Compound & Space group & Case & Functional & Result \\
\hline
LaScSi$_{2}$ & Amm2 & - & HSE06 hybrid DFT & minimum optical phonon frequency ω$_{min}$ at the Γ point (imaginary modes negative) 160.0 cm-1 \\
MgS$_{4}$Zn$_{3}$ & P3m1 & cell parameters taken from MgCd$_{3}$S$_{4}$ & r2SCAN meta-GGA & minimum optical phonon frequency ω$_{min}$ at the Γ point (imaginary modes negative) 55.41 cm-1 \\
FH$_{2}$K$_{3}$ & Immm & P = 4.5 GPa & r2SCAN meta-GGA & minimum optical phonon frequency ω$_{min}$ at the Γ point (imaginary modes negative) 111.2 cm-1; direction-averaged optical dielectric constant 2.445; zero-frequency electronic refractive index (directional average) 1.564 \\
L10 AuCu & - & uniaxial [001] strain of -2.4%, laterally clamped & DFT (PBEsol) & minimum optical phonon frequency ω$_{min}$ at the Γ point (imaginary modes negative) 157.3 cm-1 \\
AlAs$_{2}$Ga$_{4}$P$_{3}$ & Imm2 & - & MACE-MPA-0 (machine-learned potential) & minimum optical phonon frequency ω$_{min}$ at the Γ point (imaginary modes negative) 70.00 cm-1 \\
AlO$_{4}$W & Cmmm & - & HSE06 hybrid DFT & minimum optical phonon frequency ω$_{min}$ at the Γ point (imaginary modes negative) 168.2 cm-1 \\
O$_{9}$Sc$_{4}$Sr$_{3}$ & R$\bar{3}$ & - & DFT (PBEsol) & minimum optical phonon frequency ω$_{min}$ at the Γ point (imaginary modes negative) -130.8 cm-1; direction-averaged optical dielectric constant 4.397; zero-frequency electronic refractive index (directional average) 2.097; extraordinary minus ordinary refractive index 0.056 \\
α-FeSi$_{2}$ & - & ε$_{biax}$ = -2.4% in the (001) plane, all other strains zero & r2SCAN meta-GGA & minimum optical phonon frequency ω$_{min}$ at the Γ point (imaginary modes negative) 252.3 cm-1 \\
CdPb$_{3}$S$_{3}$Se & Pmmm & - & PET-OMAD-S (machine-learned potential) & minimum optical phonon frequency ω$_{min}$ at the Γ point (imaginary modes negative) 24.63 cm-1 \\
SrTiPt2In & I-4m2 & - & PET-MAD-S 1.6 (machine-learned potential) & minimum optical phonon frequency ω$_{min}$ at the Γ point (imaginary modes negative) 79.80 cm-1 \\
HfCu2 & P6/mmm & +0.75% biaxial strain in the (0001) plane & r2SCAN meta-GGA & minimum optical phonon frequency ω$_{min}$ at the Γ point (imaginary modes negative) 117.9 cm-1 \\
CsKH2I4 & I422 & at 1.5 GPa & r2SCAN meta-GGA & minimum optical phonon frequency ω$_{min}$ at the Γ point (imaginary modes negative) 17.30 cm-1 \\